Calculated properties

Calculations on ordered InP0.75As0.25 in P3m1 with SevenNet-l3i5 (machine-learned potential) yield a shear modulus (Hill average) of 30.01 GPa, a Young's modulus (Hill average) of 76.19 GPa, an elastic constant C11 of 98.01 GPa, an elastic constant C12 of 35.96 GPa, an elastic constant C13 of 31.73 GPa and an elastic constant C33 of 100.5 GPa.
Calculations on As3N5 in Imm2 with PET-OMat-S (machine-learned potential) yield a shear modulus (Hill average) of 66.62 GPa, a Young's modulus (Hill average) of 157.1 GPa, a Poisson's ratio (Hill average) of 0.179, a longitudinal speed of sound in a polycrystal of 5.735 km/s, a transverse speed of sound in a polycrystal of 3.586 km/s and an elastic Debye temperature of 516.4 K.
Experiment gives unstrained La2Ti2O7 (P21) a density of 5.6 g/cm³. With PBEsol, we obtain for orthorhombic La2Ti2O7 in Cmc2_1 (-1.5% biaxial strain parallel to (010)) a lattice constant a of 3.834 Å, a lattice constant b of 25.73 Å, a lattice constant c of 5.446 Å, a density of 6.004 g/cm³, a mean distance to the nearest neighbour of 1.962 Å and a shortest distance from La to its first shell of neighbours of 2.373 Å.
Calculations on PbSn in R-3m with PBEsol yield a formation energy of 0.01 eV per atom.
Calculations on VTaSe4 in Cmmm (ε_[001] = -1.5%, uniaxial) with PBE yield a longest distance from V to its first shell of neighbours of 2.601 Å and a mean transverse strain of 0.429 %.
Calculations on Mg4SnGeSi2N8 in P1 (uniaxial [001] strain of +2%, laterally clamped) with PBEsol yield a hole mass (harmonic mean over directions) of 1.676 m_e, an energy relative to the unstrained cell of 3.708 meV/atom and a uniaxial stress, positive in tension of 4.991 GPa.
Calculations on Al3P2As in P3m1 with LDA yield an electron effective mass of 0.32 electron masses.
With PBE, we obtain for CuGeO2 in Cmc2_1 a density of 5.673 g/cm³, a mean distance to the nearest neighbour of 1.938 Å, a lattice constant a of 3.957 Å, a lattice constant b of 5.385 Å, a lattice constant c of 9.242 Å and a mean distance from the Cu site to its 5 nearest neighbours of 2.218 Å.
Calculations on Sc2InAl3Mg3O12 in Cm with B3LYP yield a computed band gap of 5.83 eV.
With PBE, we obtain for Rb2ReF6 in P-3m1 (remark: doubtful) a largest spin moment on one atom of 1.462 μB.
Calculations on rock-salt SrTe in Fm-3m with LDA yield a hole mass (harmonic mean over directions) of 0.311 m_e.
Calculations on ordered Hg0.5Zn0.5S in P3m1 (under an applied pressure of 1 GPa) with Stillinger-Weber (force field) yield a volume of 22.1 Å³ per atom.
Calculations on Mn3TeO6 in R-3 with PBE (remark: not the ground state) yield a formation energy of -1.29 eV per atom.
Calculations on ordered Si0.875Ge0.125 in P-43m with PBE yield a bulk modulus of 85 GPa.
Calculations on Cu2AuAl in Fm-3m with r2SCAN yield a formation energy of -0.18 eV per atom.
With r2SCAN, we obtain for PbBiSbTe4 in I-4m2 a formation energy of -0.16 eV per atom.